Simulation summary

crystal	symmetry	case	functional	remark	result	measured
Ca3Co2O6	R-3c, No. 167	Ir_Co (site 1 of 2), substitution level 1/8	HSE06	-	length of lattice vector a 9.037 Å; c-axis length 10.46 Å; average distance from the impurity site to the 6 nearest atoms 2.094 Å; per-atom volume change ΔV/V0 0.820 %	-
Y2C3N6	P-1, No. 2	Au_Y, substitution level 1/6	r2SCAN	-	length of lattice vector a 3.829 Å; cell parameter along the b axis 5.264 Å; c-axis length 7.357 Å; average distance from the impurity site to the 7 nearest atoms 2.416 Å; per-atom volume change ΔV/V0 1.222 %	-
Cd6S5Se	Pmmm, No. 47	As_S (site 3 of 3), substitution level 1/20	r2SCAN	-	length of lattice vector a 3.885 Å; cell parameter along the b axis 5.505 Å; c-axis length 11.69 Å; average distance from the impurity site to the 6 nearest atoms 2.776 Å; per-atom volume change ΔV/V0 0.520 %	-
SrH12O6Cl2	P321, No. 150	Br_Cl, substitution level 1/4	HSE06	-	length of lattice vector a 8.043 Å; c-axis length 4.225 Å; average distance from the impurity site to the 6 nearest atoms 2.358 Å; per-atom volume change ΔV/V0 2.077 %	-
PbGeSi2C2Sn2	C2, No. 5	-	r2SCAN	-	length of lattice vector a 7.742 Å; cell parameter along the b axis 10.57 Å; c-axis length 5.303 Å; volumetric mass density 6.379 g cm⁻³; average distance from each atom to its closest neighbor 2.169 Å; average distance d_avg from Ge to the 4 nearest atoms 2.564 Å	-
SrMgAu2Ga2	P-3m1, No. 164	-	r2SCAN	-	length of lattice vector a 4.461 Å; c-axis length 7.458 Å	-
vanadium(III) oxide	C2/m, No. 12	-	r2SCAN	-	length of lattice vector a 10.87 Å; cell parameter along the b axis 2.740 Å; c-axis length 6.811 Å; volumetric mass density 5.236 g cm⁻³; average distance from each atom to its closest neighbor 1.893 Å; angle between the a and c axes of the conventional cell 110.4 deg	V2O3 (R-3c): density = 4.87 g/cm³ (293 K)
Ti2AlC MAX phase	P63/mmc, No. 194	Pt_Al, substitution level 1/8	r2SCAN	-	length of lattice vector a 3.043 Å; c-axis length 13.73 Å; average distance from the impurity site to the 12 nearest atoms 2.950 Å; per-atom volume change ΔV/V0 -0.661 %	-
SnGe4Si7	P3m1, No. 156	Pb_Si (site 1 of 7), substitution level 1/28	r2SCAN	-	length of lattice vector a 3.983 Å; c-axis length 19.54 Å; average distance from the impurity site to the 4 nearest atoms 2.614 Å; per-atom volume change ΔV/V0 1.584 %	-
SrH2O2	Pnma, No. 62	Pb_Sr, substitution level 1/8	r2SCAN	-	length of lattice vector a 9.913 Å; cell parameter along the b axis 3.910 Å; c-axis length 6.047 Å; average distance from the impurity site to the 11 nearest atoms 2.693 Å; per-atom volume change ΔV/V0 0.771 %	-
MgV4S8	F-43m, No. 216	-	r2SCAN	-	length of lattice vector a 9.869 Å	-
CdZnTe2	P3m1, No. 156	-	HSE06	-	length of lattice vector a 4.478 Å; c-axis length 7.400 Å	-
lanthanum yttrium oxide	P-6m2, No. 187	-	r2SCAN	-	length of lattice vector a 6.159 Å; c-axis length 3.149 Å	-
Hf2MoO6	C2/m, No. 12	-	r2SCAN	-	length of lattice vector a 15.45 Å; cell parameter along the b axis 3.304 Å; c-axis length 4.058 Å; angle between the a and c axes of the conventional cell 105.0 deg	-
RuNiCu	P3m1, No. 156	-	r2SCAN	-	length of lattice vector a 2.587 Å; c-axis length 6.225 Å	-
hexagonal InGaO3	P63/mmc	P substituting for Ga, 25% P	r2SCAN	-	length of lattice vector a 3.382 Å; c-axis length 12.00 Å; average distance from the impurity site to the 5 nearest atoms 1.987 Å; per-atom volume change ΔV/V0 2.159 %	-
TiPd6In	P4/mmm, No. 123	vanadium-on-Ti substitution, substitution level 1/4	r2SCAN	-	length of lattice vector a 3.943 Å; c-axis length 7.874 Å; average distance from the impurity site to the 12 nearest atoms 2.726 Å; per-atom volume change ΔV/V0 -0.409 %	-
Ga4Al3Sb7	P1, No. 1	-	r2SCAN	-	length of lattice vector a 6.152 Å; cell parameter along the b axis 7.532 Å; c-axis length 9.727 Å	-
InGa3BP5	R3m, No. 160	Al_In, substitution level 1/7	r2SCAN	-	length of lattice vector a 3.790 Å; c-axis length 46.89 Å; average distance from the impurity site to the 4 nearest atoms 2.319 Å; per-atom volume change ΔV/V0 -0.752 %	-
Hf2SnSe4Te2	P3m1, No. 156	-	r2SCAN+D3(BJ)	-	length of lattice vector a 3.851 Å; c-axis length 19.35 Å	-
Mg3Zn3S4Te2	P3m1, No. 156	-	r2SCAN	-	length of lattice vector a 4.062 Å; c-axis length 20.30 Å	-
TaNbN2	P3m1, No. 156	Sn_Nb (site 1 of 4), x_Sn = 25%	r2SCAN	-	length of lattice vector a 2.986 Å; c-axis length 23.51 Å; average distance from the impurity site to the 6 nearest atoms 2.722 Å; per-atom volume change ΔV/V0 6.812 %	-
B20 nickel monosilicide	P213, No. 198	Sn_Si, substitution level 1/16	r2SCAN	-	length of lattice vector a 4.508 Å; average distance from the impurity site to the 7 nearest atoms 2.552 Å; per-atom volume change ΔV/V0 2.920 %	-
Cu2HgSnS3Te	Cm, No. 8	Se_S (site 2 of 2), substitution level 1/12	r2SCAN	-	length of lattice vector a 8.159 Å; cell parameter along the b axis 8.153 Å; c-axis length 6.938 Å; average distance from the impurity site to the 4 nearest atoms 2.554 Å; per-atom volume change ΔV/V0 0.912 %	-
WNi12Zn3	P4/mmm, No. 123	Co_Ni (site 4 of 5), x_Co = 8.33%	r2SCAN	-	length of lattice vector a 3.565 Å; c-axis length 14.05 Å; average distance from the impurity site to the 12 nearest atoms 2.513 Å; per-atom volume change ΔV/V0 0.026 %	-
Y5NiSe4	I4/m, No. 87	-	r2SCAN	-	length of lattice vector a 9.078 Å; c-axis length 5.793 Å	-
orthorhombic copper germanate	-	Zn_Cu, substitution level 1/6	r2SCAN+rVV10	not the ground state	length of lattice vector a 8.189 Å; cell parameter along the b axis 2.948 Å; c-axis length 4.817 Å; average distance from the impurity site to the 4 nearest atoms 1.975 Å; per-atom volume change ΔV/V0 -0.231 %	-
In4GaAsSb4	R3m, No. 160	-	r2SCAN	-	length of lattice vector a 4.515 Å; c-axis length 55.39 Å; volumetric mass density 5.558 g cm⁻³; average distance from each atom to its closest neighbor 2.726 Å; minimum distance between any two atoms 2.648 Å	-
V3Au2	I4/mmm	-	r2SCAN	-	length of lattice vector a 3.080 Å; c-axis length 15.65 Å; volumetric mass density 12.23 g cm⁻³; average distance from each atom to its closest neighbor 2.619 Å; minimum distance between any two atoms 2.564 Å	-
Pd3In	Pm-3m	Au substituting for In, 1 in 8	r2SCAN	-	length of lattice vector a 4.000 Å; average distance from the impurity site to the 12 nearest atoms 2.830 Å; per-atom volume change ΔV/V0 -0.379 %	-
molybdenum mononitride	P63/mmc, No. 194	Cl_N, x_Cl = 25%	r2SCAN	-	length of lattice vector a 2.882 Å; average distance from the impurity site to the 6 nearest atoms 2.706 Å	-
AlB2-type manganese diboride	-	Lu_Mn, substitution level 1/8	r2SCAN	-	length of lattice vector a 3.032 Å; c-axis length 3.169 Å; average distance from the impurity site to the 12 nearest atoms 2.426 Å; per-atom volume change ΔV/V0 6.683 %	-